{"compound": "amorphous Ga-Zn oxide (Ga:Zn = 1:1)", "system": "Ga atom (bonded to 4 O; 3.67 Å from the defect) at an O vacancy (charge 0; the missing O was bonded to 1 Ga and 2 Zn; nearest metals Ga at 1.4 Å, Zn at 1.5 Å, Zn at 1.8 Å, Ga at 3.3 Å and Ga at 3.4 Å)", "method": "HSE06 on r2SCAN geometries", "remark": "such values missed their lab check; a learned potential made the glass", "NQCC C_Q for Ga-71 [MHz]": -13.4}